[PBEsol on r2SCAN geometries] tetragonal Ir1 O2 (P42/mnm), Sn_O (remark: not checked against measurements): heat of solution of tin (references: bulk Sn, O2) = 6.63 eV